DFT results

When GaAl2P3 (space group P63mc) is calculated with r2SCAN meta-GGA, the average volume per atom is 20.5 Å3/atom.
We ran PBEsol+D3(BJ) on Ga2AlNP2 (space group I-4m2) (under uniaxial strain of -3% in the [001] direction) and found that its average volume per atom is 16.4 Å3/atom.
When Mg3YAu4 (space group P4/mmm) (on the lattice of Mg3YPd4) is calculated with HSE06 hybrid DFT (remark: doubtful: the k-mesh, or the interpolation on it, may be too coarse), the N(E) within ~0.2 eV of E_F is 0.291 states/eV per atom.
We ran GFN1-xTB (tight binding) on Ga5P4As (space group Imm2) and found that its lowest optical phonon frequency at Γ (imaginary shown as negative) is 63.69 cm⁻¹.